First-principles data

- CdGaSbS in R3m, #160: HSE06+D3 magnetic moment 0.00 μB per atom
- La₃Bi₇ in Cmmm, #65: r2SCAN meta-GGA magnetic moment 0.00 μB per atom
- Sr₂LaBeO₅ in Pnma, #62: r²SCAN+rVV10 (remark: the magnetic order is undecided) magnetic moment 0.11 μB per atom
- Ba3SnBr2 in Immm: r²SCAN+rVV10 magnetic moment 0.00 μB per atom
- Pd₅SnTe₂ in Pbam, #55: r2SCAN meta-GGA magnetic moment 0.00 μB per atom
- Ag₅Zn₄ in I4/mmm, #139: r2SCAN meta-GGA magnetic moment 0.00 μB per atom
- Cs₃Tl(SO₄)₂ in P-3m1, #164: r2SCAN meta-GGA magnetic moment 0.00 μB per atom
- MgZn3O4 in Cm: B3LYP magnetic moment 0.00 μB per atom
- Ta3VS6 in P6322: r²SCAN+rVV10 (remark: the magnetic order is undecided) magnetic moment 0.00 μB per atom
- Ag₃TeSe₄ in Cmmm, #65: DFT (PBEsol) magnetic moment 0.00 μB per atom
- LaTe₅ in Cmcm, #63: r²SCAN+D4 magnetic moment 0.00 μB per atom
- alpha-SnS in Pnma, #62: optB88-vdW magnetic moment 0.00 μB per atom